the transition state of the gas-phase protolysis SiH2I2 + PH3 → PH2SiH2I + HI, singlet path
functional: ωB97X-D3(BJ)
forming H–I bond length: 2.02 Å
Mayer bond order (MBO) of the H–I bond being formed: 0.38